First-principles data

CuAuNa$_2$Se$_2$ [C2/m, No. 12] was studied in DFT-LDA (remark: doubtful: the gap is so narrow that the bands may be inverted), where its hole effective mass (harmonic mean over directions) equals 0.665 mₑ.